We ran r2SCAN+rVV10 with dielectric-dependent hybrid r2SCAN band edges on the cubic ZnSe(110)/cubic GaP(110) heterojunction (remark: this method missed its lab check) and found that its CBO (ZnSe − GaP) is -0.21 eV.
When P-3m1 SnSe2(0001) on Pnma TlF3(101) is calculated with r2SCAN+rVV10 with HSE06 band edges, the VBO (SnSe2 − TlF3) is 3.03 eV and the CBO (SnSe2 − TlF3) is 1.06 eV.
When Hf3Si2 deposited on Si(111), with interfacial In is calculated with r2SCAN with HSE06 band edges (remark: this method failed its lab check), the n-type SBH is 0.39 eV and the p-type SBH is 0.72 eV.
We ran r2SCAN+rVV10 with HSE06 band edges on orthorhombic IrSi(011) on rhombohedral InSe(0001) (remark: this method failed a lab check: a barrier's change between two metals on one substrate) and found that its n-type SBH is -0.20 eV and its p-type SBH is 1.32 eV.
When P-4m2 Ga2AsP(112) [zincblende (110)] on P63/mmc WS2(0001) is calculated with r2SCAN+rVV10, the work of interfacial separation is 0.25 J m⁻², the shortest nearest-neighbor distance across the interface is 3.33 Å and the dipole-induced potential shift at the interface is -0.02 eV.
When Ti2Pd deposited on c-BN(001) is calculated with r2SCAN with HSE06 band edges (remark: this method failed its lab check), the n-type SBH is 3.52 eV and the p-type SBH is 2.26 eV.
We ran r2SCAN meta-GGA on a RuV/a-Al2O3 gate stack (remark: a learned potential made the glass; this method failed a lab check: effective work function on HfO₂) and found that its effective work function is 4.182 eV.
We ran r2SCAN meta-GGA on crystalline Nb3ScN4 on amorphous ZrO2 with 7 O/nm² between them (remark: a learned potential made the glass) and found that its work function of the separated electrode is 5.361 eV.